First-principles data

With PBEsol, we obtain for the C_O defect in Y2BiO2 (I4/mmm) (substituted fraction x = 1/10) a unit cell dimension a of 3.849 Å, a c-axis length of 13.67 Å, a mean distance between the dopant and its 4 nearest neighbours of 2.203 Å and a ΔV/V (per-atom volumes) of 3.155 %.
With r2SCAN, we obtain for the Ir_Al defect in wurtzite AlN (P6_3mc) (substituted fraction x = 1/24) a unit cell dimension a of 3.130 Å, a c-axis length of 4.956 Å, a mean distance between the dopant and its 4 nearest neighbours of 2.083 Å and a ΔV/V (per-atom volumes) of 1.052 %.
Calculations on the Bi_Nb defect in Hf2NbS3Te3 (P3m1) (substituted fraction x = 1/4) with r2SCAN+D3(BJ) yield a unit cell dimension a of 3.758 Å, a c-axis length of 19.05 Å, a mean distance between the dopant and its 3 nearest neighbours of 2.696 Å and a ΔV/V (per-atom volumes) of 3.314 %.
Calculations on the Au_Rh defect in RuRhGa2 (P4/mmm) (substituted fraction x = 1/8) with r2SCAN yield a unit cell dimension a of 4.228 Å, a c-axis length of 3.043 Å, a mean distance between the dopant and its 8 nearest neighbours of 2.680 Å and a ΔV/V (per-atom volumes) of 1.104 %.
Calculations on the Al_Ni defect (site 1 of 2) in CoPt3Ni2Si6 (P4mm) (substituted fraction x = 1/8) with r2SCAN yield a unit cell dimension a of 3.318 Å, a c-axis length of 14.41 Å, a mean distance between the dopant and its 10 nearest neighbours of 2.608 Å and a ΔV/V (per-atom volumes) of 1.496 %.
Calculations on the Hf_Zr defect (15-fold site) in Zr3AlC (Cmcm) (substituted fraction x = 1/18) with r2SCAN yield a unit cell dimension a of 3.406 Å, a cell parameter along the b axis of 11.66 Å, a c-axis length of 9.145 Å, a mean distance between the dopant and its 2 nearest neighbours of 2.264 Å and a ΔV/V (per-atom volumes) of -0.310 %.
With r2SCAN, we obtain for Ba3MgY3Se8 (R-3m) a unit cell dimension a of 8.383 Å and a c-axis length of 22.39 Å.
Calculations on the Sr_Ti defect (15-fold site) in Ti5Ge3 (P6_3/mcm) (substituted fraction x = 1/20) with r2SCAN yield a unit cell dimension a of 7.598 Å, a c-axis length of 5.277 Å, a mean distance between the dopant and its 15 nearest neighbours of 3.177 Å and a ΔV/V (per-atom volumes) of 3.526 %.